[HSE06] Ir3Si in I4/mcm, Rh_Ir defect (13-fold site), 1 out of 24: DOS within ~0.4 eV of EF = 0.393 states/eV per atom
[r²SCAN] rock-salt YP in Fm-3m, S substituting for P, 1 in 16: DOS within ~0.4 eV of EF = 0.109 states/eV per atom
[optB86b-vdW] Co6PdMn in P-6m2: DOS within ~0.4 eV of EF = 1.303 states/eV per atom, degree of spin polarisation around EF = -42.76 %, largest single-site spin moment (m_max) = 3.003 μB
[r²SCAN] Mo2LaSi2C in P4/mmm: DOS within ~0.4 eV of EF = 0.470 states/eV per atom